DFT results

W$_2$La$_3$N$_7$ in Fmm2 by DFT-r2SCAN → density 8.75 g/cm³, cohesive energy 6.40 eV/atom